| formula | space group | functional | formation energy [eV atom⁻¹] |
|---|---|---|---|
| Cd3Se2Te | P3m1 | PBEsol | -0.48 |